At the LDA level, SiGe (Pm) shows a formation energy from the elements of 0.02 eV atom⁻¹.